Calculated properties

When a van der Waals stack of 4 MoSe₂ layers ordered AbA, BcB, CaC, AbA from the bottom up (stacking read from the bottom up, capitals denote anions, electrostatically doped in a symmetric double-gate geometry, carrier temperature 300 K, ions clamped) is calculated with r2SCAN+rVV10 (remark: not checked against measurements), the share of the carriers on layer 3 from the bottom with 1×10¹³ electrons per cm² is 0.24, the share of the carriers on layer 4 from the bottom with 1×10¹³ electrons per cm² is 0.09, the share of the carriers on layer 1 from the bottom with 3×10¹³ electrons per cm² is 0.34, the share of the carriers on layer 2 from the bottom with 3×10¹³ electrons per cm² is 0.25, the share of the carriers on layer 3 from the bottom with 3×10¹³ electrons per cm² is 0.21 and the share of the carriers on layer 4 from the bottom with 3×10¹³ electrons per cm² is 0.19.